First-principles data

fluorosilicate glass (SiOF) with 7% F (modelled as Si36F8O68), reaction Si-O + H2O → Si-OH + H-O of one molecule with one Si-O bond, at one 1.63 Å bond picked for a low transition state and for a low product, with the attacked Si bonded to 4 O, and the leaving O to 2 Si at an angle of 123° to the bond by r2SCAN+rVV10 (remark: barely checked against measurements; the glass is a bond-switching model; probably about 0.2 eV too low, to judge by coupled cluster on molecules) → energy of the transition state with respect to the separated reactants (free molecule and glass) 0.47 eV, E_act with respect to the molecule's most favorable state next to the bond 0.89 eV
Be and Si co-doped wurtzite AlN (25% and 25% of cation sites, respectively), zero stress, one Al24Be12Si12N48 special quasirandom structure (SQS), single-domain by DFT-PBEsol (remark: the same calculation in r2SCAN+rVV10 missed its lab check) → piezoelectric charge constant d33 4.1 pm/V, piezoelectric charge constant d31 -1.6 pm/V, piezoelectric charge constant d15 -1.8 pm/V, clamped-film piezoelectric coefficient d33,f along c 3.20 pm/V